When amorphous 93.6HfO₂–6.4La₂O₃ (mol%) is calculated with r2SCAN+rVV10 (remark: a learned potential made the glass), the mean Born charge (Hf) is 4.96 e, the mean Born charge (La) is 4.29 e and the mean Born charge (O) is -2.51 e.

When amorphous Ta87Zr13 oxide is calculated with r2SCAN+rVV10 (remark: a learned potential made the glass), the mean Born charge (O) is -2.50 e, the mean Born charge (Ta) is 6.15 e and the mean Born charge (Zr) is 5.62 e.

We ran r2SCAN+rVV10 on a-Ge₃₀Se₃₆Te₃₄ (remark: a learned potential made the glass) and found that its mean Born charge (Ge) is 2.33 e, its mean Born charge (Se) is -1.57 e and its mean Born charge (Te) is -0.39 e.

We ran r2SCAN+rVV10 on amorphous 77SiO₂–23CaO (mol%) (remark: a learned potential made the glass) and found that its mean Born charge (Ca) is 2.32 e, its mean Born charge (O) is -1.68 e and its mean Born charge (Si) is 3.17 e.

We ran r2SCAN+rVV10 on amorphous 48.1Al₂O₃–28.1HfO₂–23.7TiO₂ (mol%) (remark: a learned potential made the glass) and found that its mean Born charge (Al) is 2.97 e, its mean Born charge (Hf) is 4.67 e, its mean Born charge (O) is -2.10 e and its mean Born charge (Ti) is 4.39 e.

When a-Si₀.₅₂Al₀.₃₅Y₀.₁₃O₁.₃₉₂N₀.₂₄₆ is calculated with r2SCAN+rVV10 (remark: a learned potential made the glass), the mean Born charge (Al) is 2.78 e, the mean Born charge (N) is -2.15 e, the mean Born charge (O) is -1.85 e, the mean Born charge (Si) is 3.19 e and the mean Born charge (Y) is 3.62 e.

We ran r2SCAN+rVV10 on a-Si₉Ge₇Te₆₂Se₂₂ (remark: a learned potential made the glass) and found that its mean Born charge (Ge) is 2.35 e, its mean Born charge (Se) is -1.54 e, its mean Born charge (Si) is 2.48 e and its mean Born charge (Te) is -0.09 e.

We ran r2SCAN+rVV10 on amorphous 50.6SiO₂–23.5Al₂O₃–25.9CaO (mol%) (remark: a learned potential made the glass) and found that its mean Born charge (Al) is 2.66 e, its mean Born charge (Ca) is 2.37 e, its mean Born charge (O) is -1.74 e and its mean Born charge (Si) is 3.09 e.

We ran r2SCAN+rVV10 on a-Hf₀.₆₇Si₀.₂₈Al₀.₀₅O₀.₇₉N₀.₇₉ (remark: a learned potential made the glass) and found that its mean Born charge (Al) is 3.03 e, its mean Born charge (Hf) is 4.68 e, its mean Born charge (N) is -2.93 e, its mean Born charge (O) is -2.45 e and its mean Born charge (Si) is 3.44 e.

When a-Ge₂₉Si₁₃Te₄₂Se₁₆ is calculated with r2SCAN+rVV10 (remark: a learned potential made the glass), the mean Born charge (Ge) is 1.95 e, the mean Born charge (Se) is -1.65 e, the mean Born charge (Si) is 2.09 e and the mean Born charge (Te) is -1.36 e.

We ran r2SCAN+rVV10 on amorphous 52.9ZrO₂–41.3TiO₂–5.8Nb₂O₅ (mol%) (remark: a learned potential made the glass) and found that its mean Born charge (Nb) is 5.73 e, its mean Born charge (O) is -2.56 e, its mean Born charge (Ti) is 4.97 e and its mean Born charge (Zr) is 5.40 e.

We ran r2SCAN+rVV10 on amorphous Si50La30Hf20 oxide (remark: a learned potential made the glass) and found that its mean Born charge (Hf) is 4.54 e, its mean Born charge (La) is 4.08 e, its mean Born charge (O) is -2.05 e and its mean Born charge (Si) is 3.32 e.

When a-Si₄₆Sn₁₅Te₃₉ is calculated with r2SCAN+rVV10 (remark: a learned potential made the glass), the mean Born charge (Si) is 0.67 e, the mean Born charge (Sn) is 2.74 e and the mean Born charge (Te) is -1.85 e.

When a-Hf₀.₅₁La₀.₂₉Sc₀.₂O₁.₂₉₈N₀.₃₀₅ is calculated with r2SCAN+rVV10 (remark: a learned potential made the glass), the mean Born charge (Hf) is 4.69 e, the mean Born charge (La) is 4.26 e, the mean Born charge (N) is -3.16 e, the mean Born charge (O) is -2.62 e and the mean Born charge (Sc) is 3.68 e.

When a-Si₀.₉₃Zr₀.₀₇O₀.₅₈N₀.₉₄₇ is calculated with r2SCAN+rVV10 (remark: a learned potential made the glass), the mean Born charge (N) is -2.36 e, the mean Born charge (O) is -1.96 e, the mean Born charge (Si) is 3.29 e and the mean Born charge (Zr) is 4.46 e.

When amorphous 19.5Al₂O₃–37.6HfO₂–14.8Y₂O₃–28.2ZrO₂ (mol%) is calculated with r2SCAN+rVV10 (remark: a learned potential made the glass), the mean Born charge (Al) is 2.93 e, the mean Born charge (Hf) is 4.86 e, the mean Born charge (O) is -2.34 e, the mean Born charge (Y) is 3.85 e and the mean Born charge (Zr) is 4.84 e.

When amorphous As40Ge30Se30 is calculated with r2SCAN+rVV10 (remark: a learned potential made the glass), the mean Born charge (As) is -0.13 e, the mean Born charge (Ge) is 1.91 e and the mean Born charge (Se) is -1.73 e.

We ran r2SCAN+rVV10 on a-Si₆₇N₁₇H₁₆ (ρ = 2.361 g/cm³) (remark: a learned potential made the glass) and found that its mean Born charge (H) is -0.54 e, its mean Born charge (N) is -3.19 e and its mean Born charge (Si) is 0.95 e.

We ran r2SCAN+rVV10 on a-Ge₂₀S₄₂Te₃₈ (remark: a learned potential made the glass; the alloy has partly unmixed) and found that its mean Born charge (Ge) is 2.70 e, its mean Born charge (S) is -1.50 e and its mean Born charge (Te) is 0.22 e.

We ran r2SCAN+rVV10 on a-Ge₃₁Se₅₇S₁₂ (remark: a learned potential made the glass) and found that its mean Born charge (Ge) is 2.38 e, its mean Born charge (S) is -1.48 e and its mean Born charge (Se) is -0.98 e.

We ran r2SCAN+rVV10 on amorphous 70HfO₂–30SiO₂ (mol%) (remark: a learned potential made the glass) and found that its mean Born charge (Hf) is 4.83 e, its mean Born charge (O) is -2.22 e and its mean Born charge (Si) is 3.54 e.

We ran r2SCAN+rVV10 on a-SiO₀.₂₁₁N₁.₁₉₃ (remark: a learned potential made the glass) and found that its mean Born charge (N) is -2.40 e, its mean Born charge (O) is -2.01 e and its mean Born charge (Si) is 3.29 e.

When a-Al₀.₆₇B₀.₃₃O₀.₇₈₂N₀.₄₇₉ is calculated with r2SCAN+rVV10 (remark: a learned potential made the glass), the mean Born charge (Al) is 2.75 e, the mean Born charge (B) is 2.05 e, the mean Born charge (N) is -2.15 e and the mean Born charge (O) is -1.90 e.

When a-As₃₄Ge₂₉S₃₇ is calculated with r2SCAN+rVV10 (remark: a learned potential made the glass), the mean Born charge (As) is 0.04 e, the mean Born charge (Ge) is 2.22 e and the mean Born charge (S) is -1.77 e.